DFT results

We ran PET-OMAD-S (machine-learned potential) on the (010) surface of Zr2Ta3Ge4 (P21/c) (10.4 Å film) and found that its surface formation energy is 2.23 J/m2.

We ran r²SCAN+rVV10 on the (110) surface of RuB (I41md) (7.0 Å film) (remark: doubtful: it includes the strain energy of another functional's geometry) and found that its surface formation energy is 3.16 J/m2.

We ran r²SCAN on the Zr$_8$Cu(001) surface (I4/mmm) (6.3-Å-thick slab) and found that its surface formation energy is 1.52 J/m2.

When the HfS$_2$(001) surface (Fd-3m) (12.8-Å-thick slab) is calculated with PBEsol, the surface formation energy is 0.62 J/m2.

We ran N12 on the ordered Sr$_{0.5}$Ca$_{0.5}$Te$_2$(100) surface (P4/nbm) (10.3-Å-thick slab) and found that its surface formation energy is 0.36 J/m2.

When the RhCoCuAl$_3$(010) surface (Amm2) (6.2-Å-thick slab) is calculated with HSE06 (remark: doubtful: it includes the strain energy of another functional's geometry), the surface formation energy is 1.56 J/m2.

When the Sc$_5$Ag$_4$In(110) surface (P4/mmm) (9.6-Å-thick slab) is calculated with PBEsol, the surface formation energy is 1.27 J/m2.

We ran PBEsol on the ZrSnO$_4$(100) surface (I-4m2) (4.0-Å-thick slab) and found that its surface formation energy is 0.89 J/m2.

We ran PBEsol on the ZrV$_2$Ru$_3$(110) surface (P4/mmm) (8.4-Å-thick slab) and found that its surface formation energy is 2.67 J/m2.

We ran HSE12 on the Mg$_2$Zn$_3$Al$_2$(010) surface (C2/m) (10.2-Å-thick slab) (remark: doubtful: it includes the strain energy of another functional's geometry) and found that its surface formation energy is 0.95 J/m2.

When the (110) surface of CaAuAgIn (F-43m) (4.9 Å film) is calculated with LDA (remark: doubtful: it includes the strain energy of another functional's geometry), the surface formation energy is 0.79 J/m2.

We ran HSE06 on the (010) surface of IrRhAl4 (C2/m) (7.1 Å film) (remark: doubtful: it includes the strain energy of another functional's geometry) and found that its surface formation energy is 2.32 J/m2.

We ran PBEsol on the (010) surface of Cd4ZnS4Te (Imm2) (8.3 Å film) and found that its surface formation energy is 0.36 J/m2.

When the (010) surface of FeAsTe (P21/c) (9.1 Å film) is calculated with LDA (remark: doubtful: it includes the strain energy of another functional's geometry), the surface formation energy is 1.49 J/m2.

We ran PET-OMat-S (machine-learned potential) on the BaCaNi(010) surface (P2$_1$/m) (4.2-Å-thick slab) and found that its surface formation energy is 0.45 J/m2.

When the La$_3$Ni$_2$Si$_3$(110) surface (Cmcm) (7.6-Å-thick slab) is calculated with r²SCAN+rVV10, the surface formation energy is 1.48 J/m2.

When the MgZr$_3$Co$_2$(110) surface (P4/mmm) (4.3-Å-thick slab) is calculated with r²SCAN (remark: doubtful: it includes the strain energy of another functional's geometry), the surface formation energy is 1.42 J/m2.

When the Zr$_2$NbCN$_2$(10-10) surface (P-3m1) (11.1-Å-thick slab) is calculated with PET-OMat-S (machine-learned potential), the surface formation energy is 2.25 J/m2.

When the YRh$_3$P(100) surface (I4mm) (3.9-Å-thick slab) is calculated with r²SCAN+SOC (remark: doubtful: it includes the strain energy of another functional's geometry), the surface formation energy is 1.74 J/m2.

When the Sr$_2$Zn$_2$GeSn(11-20) surface (P-6m2) (6.7-Å-thick slab) is calculated with r²SCAN, the surface formation energy is 0.95 J/m2.

We ran PET-OMAD-S (machine-learned potential) on the MgS$_2$(11-20) surface (R-3m) (5.9-Å-thick slab) and found that its surface formation energy is 0.66 J/m2.

We ran EAM (force field) on the MgZr$_2$Ti(110) surface (P4/mmm) (4.3-Å-thick slab) and found that its surface formation energy is 1.45 J/m2.

When the Y$_2$Pd$_2$In(100) surface (P4/mbm) (7.7-Å-thick slab) is calculated with PET-OMat-S (machine-learned potential), the surface formation energy is 1.16 J/m2.

When the (010) surface of BaSr2FeO5 (Immm) (8.8 Å film) is calculated with r²SCAN, the surface formation energy is 1.32 J/m2.